{"formula": "Nb2Pd9Zn", "sg": "P4/mmm", "case": "neutral Nb vacancy, 24-atom cell, from the pure elements", "xc": "r2SCAN+D3(BJ)", "formation energy [eV]": 2.91}
{"formula": "trigonal Ti2AgAl3", "sg": "P3m1, #156", "case": "neutral Ti on the Ag site, 24-atom supercell, referenced to the pure elements", "xc": "PET-MAD-S 1.6 (machine-learned potential)", "formation energy [eV]": -0.08}
{"formula": "orthorhombic CaLaGaSi", "sg": "Amm2, #38", "case": "neutral Ca vacancy defect, 28-atom supercell, referenced to the pure elements", "xc": "HSE06", "remark": "doubtful: it includes the strain energy of another functional's geometry", "formation energy [eV]": 2.60}
{"formula": "orthorhombic HfTi2N4", "sg": "Cmcm, #63", "case": "neutral N vacancy defect (next to 4 Ti), 42-atom supercell, referenced to the pure elements", "xc": "PET-OMat-S (machine-learned potential)", "formation energy [eV]": 1.95}
{"formula": "trigonal Ba2LaFe3O9", "sg": "P-3m1, #164", "case": "neutral Fe vacancy defect (site 1 of 2), 45-atom supercell, referenced to the pure elements", "xc": "PBEsol", "formation energy [eV]": 3.03}
{"formula": "tetragonal Ca2Rh3NiGa4", "sg": "P-4m2, #115", "case": "neutral Ga on the Rh site (4-fold site), 30-atom supercell, referenced to the pure elements", "xc": "r2SCAN", "formation energy [eV]": 1.33}
{"formula": "trigonal In3As2Sb", "sg": "P-3m1, #164", "case": "neutral In vacancy defect (next to 6 As), 24-atom supercell, referenced to the pure elements", "xc": "PBEsol", "formation energy [eV]": 1.61}
{"formula": "monoclinic CsInBr2", "sg": "C2/c, #15", "case": "neutral In vacancy defect, 32-atom supercell, referenced to the pure elements", "xc": "HSE06", "remark": "doubtful: it includes the strain energy of another functional's geometry", "formation energy [eV]": 0.98}
{"formula": "rhombohedral Ca3Y3AgS8", "sg": "R-3m, #166", "case": "neutral S vacancy defect (5-fold site), 30-atom supercell, referenced to the pure elements", "xc": "HSE06", "remark": "doubtful: it includes the strain energy of another functional's geometry", "formation energy [eV]": 3.58}
{"formula": "triclinic Mg2CuAs2O8", "sg": "P-1, #2", "case": "neutral He in an interstitial position, 26-atom supercell, referenced to the pure elements", "xc": "r2SCAN+rVV10", "remark": "doubtful: it includes the strain energy of another functional's geometry", "formation energy [eV]": 0.68}
{"formula": "tetragonal Y2ScGa2", "sg": "P4/mbm, #127", "case": "neutral Sc vacancy defect, 30-atom supercell, referenced to the pure elements", "xc": "PET-OMAD-S (machine-learned potential)", "formation energy [eV]": 1.81}
{"formula": "Ga7NP2As4", "sg": "P1", "case": "neutral Ga vacancy (site 5 of 7), 28-atom cell, from the pure elements", "xc": "MACE-MPA-0 (machine-learned potential)", "formation energy [eV]": 2.83}
{"formula": "orthorhombic Hg3SSeTe", "sg": "Imm2, #44", "case": "neutral Hg vacancy defect (next to 2 Se and 2 Te), 30-atom supercell, referenced to the pure elements", "xc": "PBEsol", "formation energy [eV]": 1.38}
{"formula": "Ba3LaAu4", "sg": "P4/mmm", "case": "neutral La-on-Ba antisite (8-fold site), 32-atom cell, from the pure elements", "xc": "PET-OMat-S (machine-learned potential)", "formation energy [eV]": -0.08}
{"formula": "hexagonal Ca2Mg2CuP3", "sg": "P6_3/mmc, #194", "case": "neutral P vacancy defect (7-fold site), 48-atom supercell, referenced to the pure elements", "xc": "SevenNet-l3i5+D3(BJ) (machine-learned potential)", "formation energy [eV]": 3.68}
{"formula": "rhombohedral Tl2Cr2PbO8", "sg": "R-3m, #166", "case": "neutral O vacancy defect (site 1 of 2), 26-atom supercell, referenced to the pure elements", "xc": "PBEsol", "formation energy [eV]": 4.02}